DFT results

r2SCAN meta-GGA predicts that the (001) surface of Ti3Pd7 (C2/m) has a workfunction of 4.21 eV.

r2SCAN meta-GGA predicts that Sc4Se2S3 (C2/m, no. 12) has a cell volume per atom of 20.4 Å³/atom.

HSE06 hybrid DFT predicts that K2CuVSe4 (Fddd, no. 70) has a calculated band gap Eg of 1.93 eV.

r2SCAN meta-GGA gives Mg3Hg2Se5 (Cmc21) an ε_elec from r2SCAN of 5.85.

r2SCAN meta-GGA gives MgIr2(10-10) surface (P63/mmc, no. 194) a workfunction of 4.18 eV.

r2SCAN0 predicts that Ba9Ca17CrO27 (Cm, no. 8) has a mass density of 4.69 g/cm^3 and a ΔE vs. competing phases of 111 meV per atom.

r2SCAN+rVV10 gives WMo3Se8(0001) surface (P-6m2, no. 187) a surface energy per unit area of 0.20 J/m2.

r2SCAN meta-GGA gives TiRu3O8 (Immm, no. 71) an elastic shear modulus of 102 GPa and an E-modulus of 269 GPa.

r2SCAN meta-GGA gives LiSrYS3 (C2/m, no. 12) a mass density of 3.43 g/cm^3, a ΔE vs. competing phases of 1 meV per atom and a cohesive energy per atom of 4.96 eV per atom.

r2SCAN+rVV10 gives Ca6Cd2O (C2/m) (remark: the magnetic order is undecided) a net magnetization of 0.08 Bohr magnetons per atom.

HSE06 hybrid DFT predicts that a V_O^{0} center in SnGeO4 (Cmmm, no. 65) has a total magnetic moment change ΔM upon vacancy formation of 0.00 Bohr magnetons.

r2SCAN meta-GGA gives ScSb15O24 (Pm, no. 6) a cell volume per atom of 17.1 Å³/atom.